DFT results

r2SCAN+rVV10 run on Gd₂SnS₂I₄ in C2/m finished: magnetic moment per atom = 0.0 μ_B/atom
r2SCAN+rVV10, for the best-conducting or the mean polarisation run on Li₄Zn₅Si₃ in P6̄m2 finished: lowest plasmon energy for the electric field along the most conductive direction or averaged over directions = 14.12 eV
PET-OMAD, harmonic, on a structure that the potential relaxed and DFT didn't run on Ba₂Ru₂B₂H in P4̄m2 finished: lowest Γ-point optical phonon frequency from a machine-learned potential (negative if imaginary) = 42 cm⁻¹, ω_max(Γ) (MLIP, no LO-TO splitting) = 795 cm⁻¹, minimum phonon frequency over cell-doubling q-points with a machine-learned interatomic potential (negative values denote imaginary frequencies) = 10 cm⁻¹, MLIP minimum phonon frequency ω_min (negative if imaginary, otherwise 0) = 0 cm⁻¹, upper limit of the phonon spectrum predicted by an ML potential = 806 cm⁻¹, mean phonon frequency ⟨ω⟩ (MLIP) = 316 cm⁻¹
DFT-HSE06 run on SrBi₂Ta₂O₉ in I4/mmm finished: calculated energy gap = 3.6 eV [measured: SrBi2Ta2O9 (Cmc21): band gap 3.94 eV (photoconductivity)]
r2SCAN+rVV10 run on Rb2KBiBr6 in Fm-3m finished: density = 3.70 g/cm³, energy relative to competing phases = 77 meV atom⁻¹, cohesive energy per atom = 2.89 eV/atom
r2SCAN+rVV10 run on Li₂HgSe₂ in C2/m (remark: without LO-TO splitting) finished: highest-frequency Γ mode without LO–TO splitting = 382 cm⁻¹
DFT-r2SCAN run on Ba₃Ti₃O₆(BO₃)₂ in Pmn2₁, without spin polarization finished: E_f = -3.2 eV/atom
DFT-r2SCAN run on Nb₅Au₂Cd in P4/mmm finished: E_f = -0.1 eV/atom